Simulation summary

Within AMSET without the carriers' screening of phonons (r2SCAN's bands fitted to HSE06's, with spin-orbit coupling), NaGaSb4 in Pnma (temperature: 600, bands: hse06, carriers: electrons, doping: 19) is found to have an AMSET thermopower at n = 10¹⁹ cm⁻³ and T = 600 K of -346 μV/K, a (S²σ)_max (n-type, T = 600 K, AMSET) of 29.0 μW/(cm K²), an AMSET-calculated best-axis power factor (PF) at 600 K, maximized over electron concentration of 42.0 μW/(cm K²), a best-to-worst-axis S²σ ratio at 600 K from AMSET, at the electron concentration that maximizes the best-axis S²σ of 3.0 and a maximum n-type thermoelectric figure of merit at 600 K for an assumed κ_L of 0.80. V2Cu3Ag3Te8 in #160 (temperature: 600, carriers: electrons, doping: 19) was studied in AMSET, without screening, in r2SCAN with spin-orbit coupling, where its AMSET thermopower at n = 10¹⁹ cm⁻³ and T = 600 K equals -625 μV/K. IrRhS3 in #29 (temperature: 600, bands: hse06, carriers: electrons, doping: 19) was studied in AMSET without the carriers' screening of phonons (r2SCAN's bands fitted to HSE06's, with spin-orbit coupling), where its AMSET thermopower at n = 10¹⁹ cm⁻³ and T = 600 K equals -403 μV/K, its (S²σ)_max (n-type, T = 600 K, AMSET) equals 22.4 μW/(cm K²), its AMSET-calculated best-axis power factor (PF) at 600 K, maximized over electron concentration equals 43.7 μW/(cm K²), its best-to-worst-axis S²σ ratio at 600 K from AMSET, at the electron concentration that maximizes the best-axis S²σ equals 15.1 and its maximum n-type thermoelectric figure of merit at 600 K for an assumed κ_L equals 0.72. Within AMSET without the carriers' screening of phonons (r2SCAN's bands fitted to HSE06's, with spin-orbit coupling), CsInSb2As2 in C2221 (temperature: 600, bands: hse06, carriers: electrons, doping: 19) is found to have an AMSET thermopower at n = 10¹⁹ cm⁻³ and T = 600 K of -430 μV/K, a (S²σ)_max (n-type, T = 600 K, AMSET) of 20.6 μW/(cm K²), an AMSET-calculated best-axis power factor (PF) at 600 K, maximized over electron concentration of 29.7 μW/(cm K²), a best-to-worst-axis S²σ ratio at 600 K from AMSET, at the electron concentration that maximizes the best-axis S²σ of 2.2 and a maximum n-type thermoelectric figure of merit at 600 K for an assumed κ_L of 0.82. AlHg2CuTe4 in #121 (temperature: 600, bands: hse06, carriers: electrons, doping: 19) was studied in AMSET without the carriers' screening of phonons (r2SCAN's bands fitted to HSE06's, with spin-orbit coupling), where its AMSET thermopower at n = 10¹⁹ cm⁻³ and T = 600 K equals -112 μV/K, its (S²σ)_max (n-type, T = 600 K, AMSET) equals 4.6 μW/(cm K²), its AMSET-calculated best-axis power factor (PF) at 600 K, maximized over electron concentration equals 5.0 μW/(cm K²), its best-to-worst-axis S²σ ratio at 600 K from AMSET, at the electron concentration that maximizes the best-axis S²σ equals 1.3 and its maximum n-type thermoelectric figure of merit at 600 K for an assumed κ_L equals 0.23. Se8S in #5 was studied in AMSET without the carriers' screening of phonons (r2SCAN's bands fitted to HSE06's, with spin-orbit coupling), where its AMSET thermopower at n = 10¹⁹ cm⁻³ and T = 600 K equals -294 μV/K, its polar optical phonon scattering rate of electrons in the pure crystal at 600 K equals 26.3 per ps and its fraction of electron scattering due to polar phonons in the pure crystal at 600 K equals 42 %. Sn2CuIrHf2 in #122 (temperature: 600, bands: hse06, carriers: electrons, doping: 19) was studied in AMSET without the carriers' screening of phonons (r2SCAN's bands fitted to HSE06's, with spin-orbit coupling), where its AMSET thermopower at n = 10¹⁹ cm⁻³ and T = 600 K equals -247 μV/K, its (S²σ)_max (n-type, T = 600 K, AMSET) equals 41.0 μW/(cm K²), its AMSET-calculated best-axis power factor (PF) at 600 K, maximized over electron concentration equals 51.3 μW/(cm K²), its best-to-worst-axis S²σ ratio at 600 K from AMSET, at the electron concentration that maximizes the best-axis S²σ equals 2.5 and its maximum n-type thermoelectric figure of merit at 600 K for an assumed κ_L equals 1.01. Within AMSET without the carriers' screening of phonons (r2SCAN's bands fitted to HSE06's, with spin-orbit coupling), ZnHgGeTe4 in #82 (temperature: 600, bands: hse06, carriers: electrons, doping: 19) is found to have an AMSET thermopower at n = 10¹⁹ cm⁻³ and T = 600 K of -299 μV/K, a (S²σ)_max (n-type, T = 600 K, AMSET) of 13.2 μW/(cm K²), an AMSET-calculated best-axis power factor (PF) at 600 K, maximized over electron concentration of 14.9 μW/(cm K²), a best-to-worst-axis S²σ ratio at 600 K from AMSET, at the electron concentration that maximizes the best-axis S²σ of 1.5 and a maximum n-type thermoelectric figure of merit at 600 K for an assumed κ_L of 0.57. Within AMSET without the carriers' screening of phonons (r2SCAN's bands fitted to HSE06's, with spin-orbit coupling), PbGeS2 in #14 (temperature: 600, bands: hse06, carriers: electrons, doping: 19) is found to have an AMSET thermopower at n = 10¹⁹ cm⁻³ and T = 600 K of -373 μV/K, a (S²σ)_max (n-type, T = 600 K, AMSET) of 10.7 μW/(cm K²), an AMSET-calculated best-axis power factor (PF) at 600 K, maximized over electron concentration of 24.2 μW/(cm K²), a best-to-worst-axis S²σ ratio at 600 K from AMSET, at the electron concentration that maximizes the best-axis S²σ of 10.6 and a maximum n-type thermoelectric figure of merit at 600 K for an assumed κ_L of 0.46. Within AMSET without the carriers' screening of phonons (r2SCAN's bands fitted to HSE06's, with spin-orbit coupling), TaAu2CuSe4 in #111 (temperature: 600, bands: hse06, carriers: electrons, doping: 19) is found to have an AMSET thermopower at n = 10¹⁹ cm⁻³ and T = 600 K of -272 μV/K, a (S²σ)_max (n-type, T = 600 K, AMSET) of 10.4 μW/(cm K²), an AMSET-calculated best-axis power factor (PF) at 600 K, maximized over electron concentration of 12.6 μW/(cm K²), a best-to-worst-axis S²σ ratio at 600 K from AMSET, at the electron concentration that maximizes the best-axis S²σ of 1.4 and a maximum n-type thermoelectric figure of merit at 600 K for an assumed κ_L of 0.48. Rh2ZnSe4 in #227 (temperature: 600, bands: hse06, carriers: electrons, doping: 19) was studied in AMSET without the carriers' screening of phonons (r2SCAN's bands fitted to HSE06's, with spin-orbit coupling), where its AMSET thermopower at n = 10¹⁹ cm⁻³ and T = 600 K equals -444 μV/K. Within AMSET without the carriers' screening of phonons (r2SCAN's bands fitted to HSE06's, with spin-orbit coupling), BaSe2 in #15 (temperature: 600, bands: hse06, carriers: electrons, doping: 19) is found to have an AMSET thermopower at n = 10¹⁹ cm⁻³ and T = 600 K of -510 μV/K, a (S²σ)_max (n-type, T = 600 K, AMSET) of 42.6 μW/(cm K²), an AMSET-calculated best-axis power factor (PF) at 600 K, maximized over electron concentration of 102.6 μW/(cm K²) and a best-to-worst-axis S²σ ratio at 600 K from AMSET, at the electron concentration that maximizes the best-axis S²σ of 425.2. Within AMSET without the carriers' screening of phonons (r2SCAN's bands fitted to HSE06's, with spin-orbit coupling), Se5S in P2/c (temperature: 600, bands: hse06, carriers: electrons, doping: 19) is found to have an AMSET thermopower at n = 10¹⁹ cm⁻³ and T = 600 K of -451 μV/K, a (S²σ)_max (n-type, T = 600 K, AMSET) of 34.0 μW/(cm K²), an AMSET-calculated best-axis power factor (PF) at 600 K, maximized over electron concentration of 83.6 μW/(cm K²), a best-to-worst-axis S²σ ratio at 600 K from AMSET, at the electron concentration that maximizes the best-axis S²σ of 16.1 and a maximum n-type thermoelectric figure of merit at 600 K for an assumed κ_L of 1.22. Within AMSET without the carriers' screening of phonons (r2SCAN's bands fitted to HSE06's, with spin-orbit coupling), Bi2PtBa4 in #122 (temperature: 600, bands: hse06, carriers: electrons, doping: 19) is found to have an AMSET thermopower at n = 10¹⁹ cm⁻³ and T = 600 K of -380 μV/K, a (S²σ)_max (n-type, T = 600 K, AMSET) of 9.1 μW/(cm K²), an AMSET-calculated best-axis power factor (PF) at 600 K, maximized over electron concentration of 24.5 μW/(cm K²), a best-to-worst-axis S²σ ratio at 600 K from AMSET, at the electron concentration that maximizes the best-axis S²σ of 17.3 and a maximum n-type thermoelectric figure of merit at 600 K for an assumed κ_L of 0.43. AuAgSiSe3 in #9 (temperature: 600, bands: hse06, carriers: electrons, doping: 19) was studied in AMSET without the carriers' screening of phonons (r2SCAN's bands fitted to HSE06's, with spin-orbit coupling), where its AMSET thermopower at n = 10¹⁹ cm⁻³ and T = 600 K equals -410 μV/K, its (S²σ)_max (n-type, T = 600 K, AMSET) equals 16.6 μW/(cm K²), its AMSET-calculated best-axis power factor (PF) at 600 K, maximized over electron concentration equals 25.8 μW/(cm K²), its best-to-worst-axis S²σ ratio at 600 K from AMSET, at the electron concentration that maximizes the best-axis S²σ equals 2.2 and its maximum n-type thermoelectric figure of merit at 600 K for an assumed κ_L equals 0.70. Within AMSET without the carriers' screening of phonons (r2SCAN's bands fitted to HSE06's, with spin-orbit coupling), Ga12ZnRb4Sb4P6 in #217 (temperature: 600, bands: hse06, carriers: electrons, doping: 19) is found to have an AMSET thermopower at n = 10¹⁹ cm⁻³ and T = 600 K of -369 μV/K, a (S²σ)_max (n-type, T = 600 K, AMSET) of 48.2 μW/(cm K²), an AMSET-calculated best-axis power factor (PF) at 600 K, maximized over electron concentration of 48.2 μW/(cm K²), a best-to-worst-axis S²σ ratio at 600 K from AMSET, at the electron concentration that maximizes the best-axis S²σ of 1.0 and a maximum n-type thermoelectric figure of merit at 600 K for an assumed κ_L of 1.51.